DFT results

crystal	symmetry	theory	remark	energy relative to the composition-weighted average of Zr₂SSe₃ and Zr₂STe₃ in their Cm forms [meV/atom]
Zr₄S₂TeSe₅	No. 1	DFT (LDA)	doubtful: it includes the strain energy of another functional's geometry	4.880